orthorhombic Y₃Pd₃InAl₂(010) surface (Amm2, orthorhombic), top layer a half-occupied layer of YPdIn, then Al by r²SCAN => tensile surface stress averaged over directions 1.4 N/m
B2 ScRh(100) surface, top layer a half-occupied layer of Sc, then Rh by r²SCAN => tensile surface stress averaged over directions 4.2 N/m